According to DD-PBE0 on HSE06 geometries, substitutional C on the Si site paired with substitutional P on the Si site in β-silicon nitride (charge 0, spin 1/2, about C1 symmetry, nucleus: N with 1 P at 1.54 Å and 1 Si at 1.66 Å, 2.51 Å from the atom with the most spin) has an a_iso(¹⁴N) of 14.8 MHz, a nitrogen-14 anisotropic hyperfine parameter (A∥ − a)/2 of 1.14 MHz, a ¹⁴N nuclear quadrupole coupling constant of 2.15 MHz and an integrated spin magnetization in the atom's Voronoi volume of 0.027 electrons.